Simulation summary

Within DFT (r2SCAN), interstitial F in bixbyite In2O3 in Ia-3 (charge -1, C3 symmetry) is found to have a mean bond length d_F–In from the defect F to its 3 nearest In atoms (80-atom host supercell, 1×1×1 k-mesh) of 2.219 Å and a net spin magnetic moment of 0 μ_B.